Crystal, Symmetry, Functional, Saturation magnetisation μ_0M_s [T]
rhombohedral La6OsO12, R-3, r2SCAN meta-GGA, 0.077